DFT results

[r2SCAN] Hf2Ni2PbBi (I-42d): net magnetization = 0.00 μ_B/atom
[r2SCAN+rVV10] rubidium copper gold sulfide Rb3CuAu2S3 (P21/m, no. 11): net magnetization = 0.00 μ_B/atom